First-principles data

[PBE0-D3(BJ)//ωB97X-D3(BJ)] gas-phase dissociation SbH2Me → SbHMe + H (remark: not checked against measurements): bond dissociation energy at 0 K = 2.71 eV